DFT results

## amorphous phase of InGaZnO$_{4}$ (270 K/ps quench), O atom (bonded to 1 In, 1 Ga and 1 Zn; to 2 In, 1 Ga and 1 Zn without the defect; 3.98 Å from the defect) at an O vacancy holding one H (charge -1; as H on metal; the missing O was bonded to 2 In and 1 Zn; nearest metals In at 1.9 Å, In at 2.0 Å, In at 2.6 Å, Ga at 3.2 Å and Ga at 3.3 Å)
LAK on r2SCAN geometries results
remark: such values missed their lab check; a learned potential made the glass; metals trap two of the electrons, and in HSE06 such forms are almost never as stable as charge +1; includes a lasting rearrangement of the glass
¹⁷O C_Q: 2.53 MHz